Simulation summary

* SnRh3La3 (space group Cmcm): r²SCAN DOS at the Fermi level (SOC included) 0.84 per eV per atom
* AuBa2LiSb2 (space group P-6m2): r²SCAN+rVV10 DOS at the Fermi level (SOC included) 0.008 per eV per atom
* HfAu3Al (space group Pm-3m): r²SCAN DOS at the Fermi level (SOC included) 0.43 per eV per atom
* FeHfB4 (space group Pbam): r²SCAN DOS at the Fermi level (SOC included) 0.25 per eV per atom, atomization energy per atom with SOC 6.51 eV per atom